Computed values

GGA-PBEsol run on rutile-type TiO2 incorporating 1 Mg on the Ti sublattice and 1 Mg in the interstices per 8 formula units, most stable configuration found, fully relaxed cell, P1 symmetry (remark: not checked against measurements) finished: softest optical mode frequency at Γ (25 atoms per cell, LO-TO splitting not included) = 102 1/cm, highest zone-centre optical phonon frequency in the 25-atom cell without LO-TO splitting = 833 1/cm
GGA-PBEsol run on rutile TiO2 with 1 Sn for Ti in 8 formula units, (101) film clamped to the lattice of IrO2, space group P-1 (remark: not checked against measurements; for one orientation of the dopants) finished: softest optical mode frequency at Γ (24 atoms per cell, LO-TO splitting not included) = 44 1/cm, highest zone-centre optical phonon frequency in the 24-atom cell without LO-TO splitting = 810 1/cm
GGA-PBEsol run on Ga-doped SrTiO3 perovskite with 1 Ga on Ti sites and 1 interstitial hydrogen per 8 f.u., most stable configuration found, fully relaxed cell, P1 symmetry (remark: not checked against measurements) finished: softest optical mode frequency at Γ (41 atoms per cell, LO-TO splitting not included) = 38 1/cm, highest zone-centre optical phonon frequency in the 41-atom cell without LO-TO splitting = 3301 1/cm
GGA-PBEsol run on rutile TiO2 with 1 Y for Ti and 1 Ta for Ti in 16 formula units, lowest arrangement found, stress-free, space group Cm (remark: not checked against measurements; the rutile cell can't hold a distortion that may lower it) finished: softest optical mode frequency at Γ (48 atoms per cell, LO-TO splitting not included) = 39 1/cm, highest zone-centre optical phonon frequency in the 48-atom cell without LO-TO splitting = 820 1/cm
GGA-PBEsol run on a (100) superlattice of rutile TiO2 and SnO2, 1 and 3 cation planes in turn, stress-free, space group P2 (remark: not checked against measurements) finished: softest optical mode frequency at Γ (24 atoms per cell, LO-TO splitting not included) = 100 1/cm, highest zone-centre optical phonon frequency in the 24-atom cell without LO-TO splitting = 764 1/cm
GGA-PBEsol run on perovskite-type TbScO3, space group 62 (Pnma), zero-stress equilibrium geometry (remark: not checked against measurements) finished: softest optical mode frequency at Γ (20 atoms per cell, LO-TO splitting not included) = 78 1/cm, highest zone-centre optical phonon frequency in the 20-atom cell without LO-TO splitting = 660 1/cm
GGA-PBEsol run on SrTiO3 (perovskite, 8 f.u. cell, 1 Zr in place of Ti), stress-free, space group R3 (remark: not checked against measurements) finished: softest optical mode frequency at Γ (40 atoms per cell, LO-TO splitting not included) = 61 1/cm, highest zone-centre optical phonon frequency in the 40-atom cell without LO-TO splitting = 825 1/cm
GGA-PBEsol run on (Al, Nb) co-doped SrHfO3 perovskite (1 Al and 1 Nb on Hf sites per 8 f.u.), most stable configuration found, cell and ions fully relaxed, P-1 symmetry (remark: not checked against measurements) finished: softest optical mode frequency at Γ (40 atoms per cell, LO-TO splitting not included) = 36 1/cm, highest zone-centre optical phonon frequency in the 40-atom cell without LO-TO splitting = 834 1/cm
GGA-PBEsol run on 4-formula-unit perovskite SrTiO3 cell containing 2 Al in place of Ti and 1 vacant O site, most stable configuration found, cell and ions fully relaxed, P4/mmm symmetry (remark: not checked against measurements) finished: softest optical mode frequency at Γ (19 atoms per cell, LO-TO splitting not included) = 52 1/cm, highest zone-centre optical phonon frequency in the 19-atom cell without LO-TO splitting = 921 1/cm
GGA-PBEsol run on a (111) superlattice of rock-salt MgO and BeO, 3 and 1 cation planes in turn, stress-free, space group C2/m (remark: not checked against measurements; the rock-salt cell is probably only metastable) finished: softest optical mode frequency at Γ (32 atoms per cell, LO-TO splitting not included) = 144 1/cm, highest zone-centre optical phonon frequency in the 32-atom cell without LO-TO splitting = 1136 1/cm
GGA-PBEsol run on perovskite-type CaHfO3, Pnma phase, (110) film biaxially strained by +2% (remark: not checked against measurements) finished: softest optical mode frequency at Γ (20 atoms per cell, LO-TO splitting not included) = 80 1/cm, highest zone-centre optical phonon frequency in the 20-atom cell without LO-TO splitting = 780 1/cm
GGA-PBEsol run on rutile-type TiO2 with 2 substitutional Y on the Ti sublattice and 1 vacancy on the O sublattice per 8-formula-unit cell, most stable configuration found, (001)-oriented film, +2% in-plane biaxial strain, Imm2 symmetry (remark: not checked against measurements) finished: softest optical mode frequency at Γ (23 atoms per cell, LO-TO splitting not included) = 63 1/cm, highest zone-centre optical phonon frequency in the 23-atom cell without LO-TO splitting = 796 1/cm
GGA-PBEsol run on perovskite-type CaTiO3, Pnma phase, (110) film biaxially strained by -2% (remark: not checked against measurements) finished: softest optical mode frequency at Γ (20 atoms per cell, LO-TO splitting not included) = 33 1/cm, highest zone-centre optical phonon frequency in the 20-atom cell without LO-TO splitting = 814 1/cm
GGA-PBEsol run on anatase-type TiO2 with Hf occupying 1 of the Ti sites in 8 formula units, film orientation: (001), biaxial strain: -2%, SG: P-42m (remark: not checked against measurements; its symmetry isn't settled) finished: softest optical mode frequency at Γ (24 atoms per cell, LO-TO splitting not included) = 14 1/cm, highest zone-centre optical phonon frequency in the 24-atom cell without LO-TO splitting = 874 1/cm
GGA-PBEsol run on coherent rutile TiO2/ZrO2 multilayer with periodic (001) stacking, 1 and 1 cation planes in turn, stress-free, space group Cmc21 (remark: not checked against measurements) finished: softest optical mode frequency at Γ (24 atoms per cell, LO-TO splitting not included) = 61 1/cm, highest zone-centre optical phonon frequency in the 24-atom cell without LO-TO splitting = 800 1/cm
GGA-PBEsol run on SrTiO3 (perovskite, 8 f.u. cell, 2 Sn in place of Ti), one quasi-random cell, stress-free, space group Cc (remark: not checked against measurements) finished: softest optical mode frequency at Γ (40 atoms per cell, LO-TO splitting not included) = 40 1/cm, highest zone-centre optical phonon frequency in the 40-atom cell without LO-TO splitting = 797 1/cm
GGA-PBEsol run on anatase TiO2:Y,Mo (2 Y and 1 Mo at Ti sites, 8-formula-unit cell), most stable configuration found, fully relaxed cell, P1 symmetry (remark: not checked against measurements; the anatase cell is partly reconstructed) finished: softest optical mode frequency at Γ (24 atoms per cell, LO-TO splitting not included) = 46 1/cm, highest zone-centre optical phonon frequency in the 24-atom cell without LO-TO splitting = 852 1/cm
GGA-PBEsol run on rutile TiO2 with 1 Mg for Ti and 2 F for O in 8 formula units, lowest arrangement found, stress-free, space group C2/m (remark: not checked against measurements) finished: softest optical mode frequency at Γ (24 atoms per cell, LO-TO splitting not included) = 24 1/cm, highest zone-centre optical phonon frequency in the 24-atom cell without LO-TO splitting = 796 1/cm
GGA-PBEsol run on anatase TiO2 with 1 Ca for Ti and 1 O vacancy in 12 formula units, lowest arrangement found, stress-free, space group Cm (remark: not checked against measurements) finished: softest optical mode frequency at Γ (35 atoms per cell, LO-TO splitting not included) = 61 1/cm, highest zone-centre optical phonon frequency in the 35-atom cell without LO-TO splitting = 904 1/cm
GGA-PBEsol run on SrHfO3 (perovskite, 8 f.u. cell, 4 Ba in place of Sr), one quasi-random cell, stress-free, space group Pmm2 (remark: not checked against measurements) finished: softest optical mode frequency at Γ (40 atoms per cell, LO-TO splitting not included) = 37 1/cm, highest zone-centre optical phonon frequency in the 40-atom cell without LO-TO splitting = 816 1/cm
GGA-PBEsol run on rutile TiO2 with 2 Sc for Ti and 1 O vacancy in 8 formula units, lowest arrangement found, (110) film clamped to the lattice of RuO2, space group Imm2 (remark: not checked against measurements; for one orientation of the dopants) finished: softest optical mode frequency at Γ (23 atoms per cell, LO-TO splitting not included) = 56 1/cm, highest zone-centre optical phonon frequency in the 23-atom cell without LO-TO splitting = 858 1/cm
GGA-PBEsol run on perovskite CaZrO3, (111) film at +2% biaxial strain, space group P21/c (remark: not checked against measurements) finished: softest optical mode frequency at Γ (20 atoms per cell, LO-TO splitting not included) = 80 1/cm, highest zone-centre optical phonon frequency in the 20-atom cell without LO-TO splitting = 747 1/cm
GGA-PBEsol run on coherent rutile TiO2/SnO2 multilayer with periodic (001) stacking, 3 and 1 cation planes in turn, stress-free, space group Imma (remark: not checked against measurements) finished: softest optical mode frequency at Γ (24 atoms per cell, LO-TO splitting not included) = 53 1/cm, highest zone-centre optical phonon frequency in the 24-atom cell without LO-TO splitting = 784 1/cm
GGA-PBEsol run on perovskite SrHfO3, (111) film at +2% biaxial strain, space group P21/c (remark: not checked against measurements) finished: softest optical mode frequency at Γ (20 atoms per cell, LO-TO splitting not included) = 83 1/cm, highest zone-centre optical phonon frequency in the 20-atom cell without LO-TO splitting = 785 1/cm
GGA-PBEsol run on anatase TiO2:N,F (1 N and 1 F at O sites, 8-formula-unit cell), lowest arrangement found, stress-free, space group Cmm2 (remark: not checked against measurements) finished: softest optical mode frequency at Γ (24 atoms per cell, LO-TO splitting not included) = 66 1/cm, highest zone-centre optical phonon frequency in the 24-atom cell without LO-TO splitting = 936 1/cm
GGA-PBEsol run on perovskite SrTiO3 with 1 Mg for Ti and 2 La for Sr in 8 formula units, lowest arrangement found, stress-free, space group P1 (remark: not checked against measurements) finished: softest optical mode frequency at Γ (40 atoms per cell, LO-TO splitting not included) = 43 1/cm, highest zone-centre optical phonon frequency in the 40-atom cell without LO-TO splitting = 798 1/cm
GGA-PBEsol run on anatase-type TiO2 with Ge occupying 1 of the Ti sites in 8 formula units, P-42m phase, no external stress (remark: not checked against measurements) finished: softest optical mode frequency at Γ (24 atoms per cell, LO-TO splitting not included) = 68 1/cm, highest zone-centre optical phonon frequency in the 24-atom cell without LO-TO splitting = 815 1/cm
GGA-PBEsol run on RP-phase Sr4Ti3O10, (001) film clamped to the lattice of SrVO3, space group Cmce (remark: not checked against measurements) finished: softest optical mode frequency at Γ (34 atoms per cell, LO-TO splitting not included) = 73 1/cm, highest zone-centre optical phonon frequency in the 34-atom cell without LO-TO splitting = 855 1/cm
GGA-PBEsol run on RP-phase Ca3Ti2O7, (001) film at +2% biaxial strain, space group Cmc21 (remark: not checked against measurements) finished: softest optical mode frequency at Γ (24 atoms per cell, LO-TO splitting not included) = 106 1/cm, highest zone-centre optical phonon frequency in the 24-atom cell without LO-TO splitting = 765 1/cm
GGA-PBEsol run on rutile TiO2 with 2 In for Ti and 1 O vacancy in 8 formula units, lowest arrangement found, stress-free, space group Imm2 (remark: not checked against measurements) finished: softest optical mode frequency at Γ (23 atoms per cell, LO-TO splitting not included) = 87 1/cm, highest zone-centre optical phonon frequency in the 23-atom cell without LO-TO splitting = 808 1/cm
GGA-PBEsol run on anatase TiO2:Mg (1 Mg replacing Ti, 1 O vacancy, 12-formula-unit cell), most stable configuration found, fully relaxed cell, P1 symmetry (remark: not checked against measurements) finished: softest optical mode frequency at Γ (35 atoms per cell, LO-TO splitting not included) = 76 1/cm, highest zone-centre optical phonon frequency in the 35-atom cell without LO-TO splitting = 900 1/cm
GGA-PBEsol run on rutile-phase TiO2 containing 2 Ga and 2 Ta in place of Ti atoms per 8 formula units, minimum-energy configuration among those examined, no residual stress, sp. gr. Cm (remark: not checked against measurements) finished: softest optical mode frequency at Γ (24 atoms per cell, LO-TO splitting not included) = 27 1/cm, highest zone-centre optical phonon frequency in the 24-atom cell without LO-TO splitting = 849 1/cm